DFT results

Within r²SCAN+rVV10, a free-standing (110) slab of polar orthorhombic (Pca21) HfO2 with 4 cation layers (polar axis c, bare) (remark: the same calculation in HSE06 missed its lab check; the k-mesh can miss a band edge) is found to have an ionization energy from the bulk VBM averaged over both surfaces of 6.25 eV.
Within HSE06 on r²SCAN+rVV10 geometries, a free-standing (001) slab of polar orthorhombic (Pca21) ZrO2 with 6 cation layers (polar axis c, with 2 × (F⁻ added on the positive face and O replaced by F on the negative face) per 27 Å² cell, faces named by its polarization as cut) (remark: not checked against measurements; the film left that phase as it relaxed, and what it became depends on the search; the k-mesh can miss a band edge) is found to have an ionization potential (IP) on the positive-polarization side of 8.37 eV, an IP on the negative side of the polarization of 8.37 eV, an E_vac − E_CBM at the positive polar face of 3.13 eV, an EA (negative polar face) of 3.13 eV and a calculated band-gap energy (counting any surface states) of 5.24 eV.